According to r2SCAN meta-GGA, Y2HfN3 (I4/mmm) has a daylight transmittance of a 10 nm film of 93 %, a hyperbolic window width of 0.00 eV and an interband ε_2 averaged over 800–2500 nm of 0.81.